Simulation summary

[PBEsol ΔSCF on r²SCAN+rVV10 geometries] clean Mo(110) surface, C atom (in C5H5; bonded to H and 2 C, and to Mo of the surface) of the adsorbed product of the step RuCp2 → Ru(C5H5)* + C5H5*, surface concentration Γ = 0.89 nm⁻² (remark: not checked against measurements; the product may have lower forms): C 1s core-level shift relative to C bonded to H, 2 C and Ru in gas-phase RuCp2 (adsorbate-free surface's work function added) = -1.32 eV
[rev-vdW-DF2] H adsorbed on free-standing single-layer 2H-WS2 (remark: the same atoms are lower as another defect; such values missed their lab check): (0/+) donor level above the valence band = 0.92 eV, (0/+) donor level below the conduction band = 0.94 eV, vacuum-referenced (+1/0) charge transition level = -5.01 eV
[PBE0-D3(BJ)/SMD//B3LYP-D4 with no outer waters] ligand exchange reaction [In(H2O)6]³⁺ + C2H2N3⁻ → [In(C2H3N3)(OH)(H2O)4]²⁺ + H2O in water, ligand, in any protonation state: 1,2,4-triazole (remark: the same calculation in ωB97M-V/SMD missed its lab check; the method's mean absolute error on like measurements is 8.8 log units): log K for binding at 25 °C = 17.6
[DFT (r2SCAN)] amorphous indium gallium zinc oxide with an atomic ratio of In:Ga:Zn = 4:1:1, In atom (bonded to 6 O; 2.59 Å from the defect) at interstitial H (charge -1; as a hydroxyl; nearest metals In at 2.6 Å, In at 2.6 Å, Zn at 2.7 Å, In at 2.8 Å and In at 2.8 Å) (remark: not checked against measurements; a learned potential made the glass; metals trap two of the electrons, and in HSE06 such forms are almost never as stable as charge +1; without the cell's charged background, about 0.2 eV higher per unit of positive charge; with the core hole its sign may differ): initial-state In 1s core-level shift (CLS) from the mean In binding energy in the defect-free film = -0.26 eV, initial-state In 1s core-level shift (CLS) from the same atom's binding energy in the pristine structure = -0.21 eV
[ωB97M-V//ωB97X-D3(BJ)] gas-phase dissociative ionization e⁻ + BCl2(SMe) → BCl(SMe) + Cl⁺ + 2 e⁻ (remark: not checked against measurements): thermochemical onset at 0 K = 18.13 eV
[DFT (LDA)] stack of MoS2, WS2 and WS2 (bottom to top) in AbA CaC BcB stacking, sites labeled bottom to top, uppercase for anions and lowercase for cations, strained to the same lattice parameter (remark: not checked against measurements): out-of-plane distance between the interfacial atomic planes of layers 1 and 2 from the bottom = 2.911 Å, out-of-plane distance between the interfacial atomic planes of layers 2 and 3 from the bottom = 2.939 Å
[ωB97M-V/C-PCM//B3LYP-D4] aqueous-phase reaction SiH3-SiH3 + OH⁻ (Si–Si cleavage, Si cluster model), plus 3 explicit H2O, etchant conc. 1 M, proceeding associatively (remark: this method missed its lab check; the change with temperature is unreliable): log10 of the pseudo-first-order Eyring rate constant per bond in s⁻¹ at 80 °C and 1 mol/L etchant = 5.0
[r²SCAN+rVV10] pristine amorphous HfO2 surface, etch step SOCl2(g) → Cl (on 1 Hf) + SOCl (on 1 Hf and 1 O) (SOCl2 breaking its S-Cl bond), cell area 1.19 nm² (remark: one patch of a glass that a learned potential made): Bader charge of the reacting Hf at the TS = 2.66 e, Bader charge of the reacting O at the TS = -1.22 e, Bader charge of the reacting S at the TS = 1.84 e, Bader charge of the reacting Cl at the TS = -0.38 e
[HSE06 on r²SCAN geometries] extra Ca atom in amorphous hydrogenated SiC (SiC:H) containing 42% H, charge 0 e, most stable site in each amorphous cell, cell-averaged (remark: not checked against measurements; the glass is a bond-switching model; the glass settled further in some cells): solution energy with a gas-phase Ca atom as reference = -1.57 eV
[r²SCAN on r²SCAN+rVV10 geometries] dehydrated a-SiO2 surface carrying free OH groups (1.4 per nm²) alongside strained, exposed Si atoms, C atom (in C4H10O3P; bonded to 2 H and 2 C; C-C 1.52 Å) of reacted BuPO3H2 (split into C4H10O3P (on Si) and H (on O)), surface concentration Γ = 0.69 nm⁻² (remark: one small patch, and a learned potential made the glass; the surface is metastable, as it has a lower form; other products may be lower): ground-state Bader charge of C = 0.08 e, Bader charge of C with the core hole (hole charge included) = -1.09 e, Bader electrons gained by the adsorbate upon core-hole creation (overestimates the charge transfer) = 0.05
[CCSD(T)//ωB97X-D3(BJ)] gaseous CClBr3, name: tribromochloromethane (remark: not checked against measurements; the ion is at best metastable): ionization energy (adiabatic, cation rearranged) = 10.21 eV
[ωB97M-V/SMD//B3LYP-D4] attack of HF2⁻ on Si(OH)3-CH2SiH3 (a cluster representing SiC or SiCO) with Si–C cleavage in water, plus 2 explicit H2O, etchant conc. 1 M, proceeding associatively (remark: this method missed its lab check): overall free-energy barrier ΔG‡ (25 °C, largest climb from the reactants or any earlier minimum) = 148.1 kJ mol⁻¹, log10 of the pseudo-first-order Eyring rate constant per bond in s⁻¹ at 25 °C and 1 mol/L etchant = -13.1, log_10 of the per-bond second-order Eyring rate constant (M⁻¹ s⁻¹) at 25 °C in the dilute limit = -13.1
[DFT (PBEsol)] Ir_4 cluster supported on a MoSe2 monolayer, without surface reaction (remark: the same calculation in r2SCAN+rVV10 missed its lab check): energy of the heaped or upright form less the flat-lying form = -1.54 eV
[r²SCAN + defect scattering theory] orthorhombic NiSi (Pnma), substitutional Ru on the Ni site (RuNi) (remark: not checked against measurements): Δρ0,avg/c in the dilute limit = 9.82 μΩ cm per at.%, Δρ0,a/c in the dilute limit = 8.71 μΩ cm per at.%, dilute-limit defect resistivity per at.% for current along b = 9.04 μΩ cm per at.%, Δρ0,c per at.% in the dilute limit = 11.7 μΩ cm per at.%
[r²SCAN+rVV10] freestanding (110)-oriented monoclinic Hf0.5Zr0.5O2 (P21/c) thin film with a thickness of 7 cation layers, interleaved Hf and Zr atomic planes, adsorbate-free (remark: this method missed its lab check): percentage change from bulk in the separation of cation layers 1 and 2 (labelled from the surface whose vacuum level is higher) = -12.8 %, percentage change from bulk in the separation of cation layers 2 and 3 (labelled from the surface whose vacuum level is higher) = 9.5 %, percentage change from bulk in the separation of cation layers 3 and 4 (labelled from the surface whose vacuum level is higher) = -1.5 %, percentage change from bulk in the separation of cation layers 4 and 5 (labelled from the surface whose vacuum level is higher) = -1.8 %, percentage change from bulk in the separation of cation layers 5 and 6 (labelled from the surface whose vacuum level is higher) = 6.1 %, percentage change from bulk in the separation of cation layers 6 and 7 (labelled from the surface whose vacuum level is higher) = -15.2 %
[PBE0-D3(BJ)//ωB97X-D3(BJ)] gaseous YCl2I, name: dichloroiodoyttrium (remark: not checked against measurements): vertical IE = 9.82 eV, adiabatic ionisation potential (AIP) = 9.38 eV, AEA = 1.65 eV